| compound | symmetry | system | method | result |
|---|---|---|---|---|
| MoGeSi | Pmn21 | W substituting for Mo (next to 5 Ge and 4 Si), 12.5% W | DFT (LDA) | unit-cell parameter a 3.363 angstrom; lattice parameter b 6.156 angstrom; c-axis lattice parameter 8.413 angstrom; average nearest-neighbor distance at the 9-coordinate dopant site 2.617 angstrom; lattice volume change on a per-atom basis 0.072 % |
| C2 Ge4 Si3 Sn3 | Pmm2, orthorhombic | substitutional As impurity at the Ge site (As<sub>Ge</sub>) (site 4 of 4), 12.5% As doping | DFT-r2SCAN | average DOS within approximately ±0.4 eV of the Fermi level 0.151 states/eV per atom |
| Hf1 Mo1 O5(010) | Cm, monoclinic | t<sub>film</sub> = 3.8 Å | DFT-r2SCAN | mean distance to the closest neighbouring atom 1.851 angstrom; slab thickness d between the centres of the outermost atoms 3.395 angstrom; minimum interatomic distance 1.735 angstrom |
| SnGeBi4Te8 | Cm | - | PET-OMAD-S+D3(BJ) (machine-learned potential) | V/N 30 A^3/atom |